## orthorhombic MoO3, free-standing 2D crystal, 1 layer
vdW-DF-C09 results
energy of cleavage: 0.47 J/m²